First-principles data

| Crystal | Symmetry | System | Functional | Remark | Result |
|---|---|---|---|---|---|
| PtOF2 | Pca21 | - | GAM | - | effective mass of electrons 2.01 m_e |
| Au₃MgZr₂ | - | (101) thin film, t_film ≈ 12 Å, surface ∥ parent {301}_tet | DFT-HSE06 | - | workfunction 3.90 eV |
| Mg₃BN₃ (magnesium boronitride) | #123 | Li(Mg) (4-fold site), 1-in-24 replacement | r2SCAN+rVV10 | doubtful | net spin magnetisation per cell 0.999 Bohr magnetons; maximum atom-resolved spin moment 0.143 Bohr magnetons |
| Au₄Ca₃Ge₂ | #12 | (001) face, slab thickness = 15.9 Å | DFT-HSE06 | - | workfunction 3.65 eV |
| Ag₈Ta | #139 | - | DFT-PBEsol | - | DOS within ~0.4 eV of EF 0.622 states/eV per atom |
| CGa₃NP₂Si | #6 | - | PET-OMat-S (machine-learned potential) | - | formation energy per atom -0.16 eV/atom |
| Ag₂AuPt | #166 | (112̄0) face, slab thickness = 8.4 Å | DFT-PBEsol | doubtful | DOS within ~0.2 eV of EF 0.590 states/eV per atom |
| CrIr3 | Pm-3m | (111) surface, 4.4 Å film | BLYP | - | DOS within ~0.2 eV of EF 1.493 states/eV per atom; maximum atom-resolved spin moment 1.630 Bohr magnetons |
| Mg₂SSe | #59 | (010) face, slab thickness = 21.3 Å | SCAN | - | E_vac − E_CBM 2.69 eV |
| Cu4GaTe5 | Cm | neutral Te vacancy (site 3 of 5), 30-atom cell, from the pure elements | SevenNet-0 (machine-learned potential) | - | formation enthalpy 0.92 eV |
| LiLuS2 | I41/amd | (101) surface, 9.5 Å film | DFT-r2SCAN | - | surface energy σ 0.57 J/m² |
| BaY4In5 | P4/mmm | - | DFT-HSE06 | - | calculated E_gap 0.00 eV |
| Zr4S7Se | Cm | - | TASK | doubtful | effective mass of electrons 0.68 m_e |
| C₃Si₄Sn₃ | #8 | neutral V(Sn) (site 1 of 3), 30 atoms/cell | DFT (LDA) | doubtful: a label or description may not fit the structure that was computed | DOS within ~0.4 eV of EF 0.169 states/eV per atom |
| Hf2Ge | I4/mcm | Ti substituting for Hf, 1 in 16 | DFT-PBEsol | - | DOS within ~0.4 eV of EF 0.465 states/eV per atom |
| Cs₂Sb | #62 | (100) face, slab thickness = 16.0 Å | DFT-r2SCAN | - | nearest-neighbor distance averaged over all atoms 3.502 Å; film thickness t from the outermost nuclear positions 15.23 Å; minimum nearest-neighbour distance 2.929 Å |
| PtS₅SeSn₂ | #8 | freestanding sheet, 1-layer | r2SCAN+D3(BJ) | doubtful | E_vac − E_CBM 4.77 eV |
| AuInSn | F-43m | (110) surface, 9.3 Å film | SCAN+rVV10 | doubtful | workfunction 4.44 eV |
| Ba₂BiO₆Sn | #225 | neutral V(Ba), 40 atoms/cell | TM | doubtful | DOS within ~0.4 eV of EF 0.083 states/eV per atom |
| Ba₂NRuZn | #123 | F(N), 1-in-6 replacement | DFT-HSE06 | - | substitution energy -2.54 eV |
| FeNi5B4 | C2/m | - | MACE-MPA-0 (machine-learned potential) | - | incompressibility 239 GPa |
| WTiSi3C5 | P3m1 | B substituting for C (next to 1 Si and 3 Ti), 1 in 20 | DFT-r2SCAN | doubtful: the cells may differ in a second way, such as a distortion that only some of them made, so their differences needn't come from the stated change | DOS within ~0.4 eV of EF 0.204 states/eV per atom |
| Mg3Rh2Zn4 | C2/m | (100) surface, 4.2 Å film | DFT-r2SCAN | - | surface energy σ 1.52 J/m² |
| CoMg₆Sn₂ | #189 | Au(Mg) (13-fold site), 1-in-18 replacement | DFT-PBEsol | - | DOS within ~0.4 eV of EF 0.474 states/eV per atom |
| Al₆CuNiPt₂ | #156 | - | DFT-r2SCAN | - | formation energy per atom -0.77 eV/atom |
| AgIn₂Sr | #166 | (112̄0) face, slab thickness = 4.7 Å | DFT-HSE06 | - | DOS within ~0.2 eV of EF 0.585 states/eV per atom |
| D03 Mg₃Tb | - | (110) face, slab thickness = 5.1 Å | PBEsol+SOC | - | calculated E_gap 0.00 eV |
| Cd₂Cs₂OSe₂ | #12 | P(Se), 1-in-8 replacement | DFT-r2SCAN | - | net spin magnetisation per cell 1 Bohr magnetons; maximum atom-resolved spin moment 0.443 Bohr magnetons |
| Hf3Ge2 | P4/mbm | Cd substituting for Hf (4-fold site), 1 in 18 | DFT-HSE06 | - | DOS within ~0.4 eV of EF 0.367 states/eV per atom |
| SnTi₃ | #221 | Ga(Ti), 1-in-24 replacement | DFT-PBEsol | - | DOS within ~0.4 eV of EF 1.354 states/eV per atom |
| Hf₄TiZr₃ | #31 | - | DFT-r2SCAN | - | a-axis length 10.06 Å; cell length b 6.375 Å; cell parameter along the c axis 5.528 Å; volumetric mass density 9.695 g/cm^3; nearest-neighbor distance averaged over all atoms 3.092 Å; minimum nearest-neighbour distance 3.069 Å |
| Al₂AsGa₃InN₃P₂ | #1 | - | DFT-HSE06 | - | DOS within ~0.4 eV of EF 0.063 states/eV per atom |